Formula & Symmetry & System & Method & Remark & Result \\
\hline
CdZnSe2 & P3m1 & Cd vacancy & r²SCAN+rVV10 with HSE06 band edges & further charges may be stable & number of unpaired electrons in the +2 charge state 0.00; number of unpaired electrons in the -1 charge state 1; number of unpaired electrons in the -2 charge state 0.00 \\
SnTa2O6 & C2/c & N on O's site, site 8f at 0.22 0.06 0.35 & r²SCAN with HSE06 band edges & further charges may be stable & number of unpaired electrons in the 0 charge state 1; number of unpaired electrons in the -1 charge state 0.00 \\
CdCsH$_{5}$Rb$_{2}$ & I4/mcm, tetragonal & chromium substitutional on cadmium & r²SCAN with HSE06 band edges & - & number of unpaired electrons in the +1 charge state 3; number of unpaired electrons in the 0 charge state 4; number of unpaired electrons in the -1 charge state 5 \\
monoclinic CaGe$_{2}$O$_{5}$ & - & aluminum substitutional on germanium, site 4a at 0 0 0 & r²SCAN with HSE06 band edges & further charges may be stable & number of unpaired electrons in the 0 charge state 1; number of unpaired electrons in the -1 charge state 0.00 \\
Al$_{2}$Cu$_{3}$GaSe$_{6}$ & C2, monoclinic & gallium-on-copper antisite, site 2a at 0 0 0 & r²SCAN with HSE06 band edges & - & number of unpaired electrons in the +2 charge state 0.00; number of unpaired electrons in the +1 charge state 1; number of unpaired electrons in the 0 charge state 0.00 \\
wurtzite ZnSe & P63mc & As on Se's site & r²SCAN with HSE06 band edges & further charges may be stable & number of unpaired electrons in the 0 charge state 1; number of unpaired electrons in the -1 charge state 0.00 \\
ZrP2O7 & Pnnm & Nb on Zr's site & r²SCAN with HSE06 band edges & The perfect crystal gains by a distortion that a defect or a carrier set off in another calculation, so it is probably unstable at 0 K, and these numbers are for the undistorted form & number of unpaired electrons in the +1 charge state 0.00; number of unpaired electrons in the 0 charge state 1; number of unpaired electrons in the -1 charge state 2 \\
S$_{3}$SiTl$_{2}$ & P$\bar{1}$, triclinic & thallium vacancy, site 2i at 0.31 0.26 0.61 & r²SCAN+rVV10 with HSE06 band edges & further charges may be stable & number of unpaired electrons in the 0 charge state 1; number of unpaired electrons in the -1 charge state 0.00 \\
ZnZrNb2O8 & P2 & Ti on Nb's site, site 1c at 0.5 0.52 0 & r²SCAN with HSE06 band edges & - & number of unpaired electrons in the +3 charge state 0.00; number of unpaired electrons in the +1 charge state 0.00; number of unpaired electrons in the 0 charge state 1; number of unpaired electrons in the -1 charge state 0.00 \\
Sr2CoTaO6 & Fm-3m & N on O's site & r²SCAN with HSE06 band edges & - & number of unpaired electrons in the +1 charge state 2; number of unpaired electrons in the 0 charge state 1; number of unpaired electrons in the -1 charge state 0.00 \\
Mg2CdS3 & Fdd2 & F on S's site, site 16b at 0.01 0.08 0.88 & r²SCAN with HSE06 band edges & - & number of unpaired electrons in the +1 charge state 0.00; number of unpaired electrons in the 0 charge state 1; number of unpaired electrons in the -1 charge state 0.00 \\
O$_{26}$Si$_{4}$Sr$_{3}$Ta$_{6}$ & P$\bar{6}$2m, hexagonal & fluorine substitutional on oxygen, site 3f at 0.78 0 0 & r²SCAN with HSE06 band edges & further charges may be stable & number of unpaired electrons in the +1 charge state 0.00; number of unpaired electrons in the 0 charge state 1 \\